When Pd incorporated on the Ir sublattice (PdIr) in Ir$_2$CuZn$_5$ (I4/mmm) (1/8 substitution) is calculated with LDA, the density of states within about 0.4 eV of the Fermi level is 0.356 states/eV per atom.
We ran r2SCAN+D3(BJ) on ZrMo$_3$S$_7$Cl (P1) (closely spaced dopants) and found that its density of states within about 0.4 eV of the Fermi level is 0.161 states/eV per atom and its interaction energy of the pair (negative for attraction) is 0.398 eV.
When RbPd$_2$F$_5$ (Imma) is calculated with optB88-vdW, the density of states within about 0.4 eV of the Fermi level is 0.558 states/eV per atom.
When Nb substituting for Ti (next to 3 C) in Ti5Al2C2N (R-3m) (1 in 20) is calculated with r²SCAN, the density of states within about 0.4 eV of the Fermi level is 0.366 states/eV per atom.
We ran r²SCAN on LaY3As4 (Cmmm) and found that its density of states within about 0.4 eV of the Fermi level is 0.079 states/eV per atom.
When BaCo$_2$Si$_2$ (I4/mmm) is calculated with r2SCAN+rVV10, the density of states within about 0.4 eV of the Fermi level is 0.404 states/eV per atom.
When VSn$_4$S$_5$Se$_5$ (P3m1) is calculated with HSE06+D3(BJ), the density of states within about 0.4 eV of the Fermi level is 0.184 states/eV per atom, the spin polarisation near the Fermi level is 39.21 % and the largest spin moment on one atom is 1.857 μB.
When Ti2CoPd (P4/mmm) is calculated with r2SCAN+rVV10, the density of states within about 0.4 eV of the Fermi level is 0.949 states/eV per atom, the spin polarisation near the Fermi level is 15.98 % and the largest spin moment on one atom is 1.327 μB.
We ran r²SCAN on Co$_2$Pt$_2$Ni$_5$ (C2/m) and found that its density of states within about 0.4 eV of the Fermi level is 0.980 states/eV per atom, its spin polarisation near the Fermi level is -72.08 %, its shear modulus (Hill average) is 90.56 GPa, its Young's modulus (Hill average) is 239.1 GPa, its largest spin moment on one atom is 2.095 μB and its Poisson's ratio (Hill average) is 0.320.
When a neutral Se-on-Ta antisite (SeTa) in TaSe$_4$ (C2/c) (calculated in a cell of 30 atoms) is calculated with r²SCAN, the density of states within about 0.4 eV of the Fermi level is 0.252 states/eV per atom.
We ran r²SCAN on Y$_4$GeBiTe$_2$ (P2/m) and found that its density of states within about 0.4 eV of the Fermi level is 0.286 states/eV per atom, its shear modulus (Hill average) is 39.76 GPa, its Young's modulus (Hill average) is 98.38 GPa, its Poisson's ratio (Hill average) is 0.237, its longitudinal speed of sound in a polycrystal is 4.264 km/s and its transverse speed of sound in a polycrystal is 2.503 km/s.
We ran vdW-DF2 on Mn$_2$Fe$_2$Co (I4/mmm) and found that its density of states within about 0.4 eV of the Fermi level is 1.324 states/eV per atom, its spin polarisation near the Fermi level is 13.42 % and its largest spin moment on one atom is 2.463 μB.
When HfRuCoAl (F$\bar{4}$3m) is calculated with LDA, the density of states within about 0.4 eV of the Fermi level is 0.268 states/eV per atom.
When Cu incorporated on the Cr sublattice (Cu$_\text{Cr}$) in V$_3$Cr$_2$ (I4/mmm) (1/10 substitution) is calculated with r²SCAN, the density of states within about 0.4 eV of the Fermi level is 0.938 states/eV per atom.
We ran HSE06 on neutral B at an interstitial site (B$_\text{i}$) in Ba$_2$PtInO$_6$ (Fm$\bar{3}$m) (calculated in a cell of 30 atoms) and found that its density of states within about 0.4 eV of the Fermi level is 0.000 states/eV per atom.
When Mg2ScAs2 (P-3m1) is calculated with HISS, the density of states within about 0.4 eV of the Fermi level is 0.349 states/eV per atom.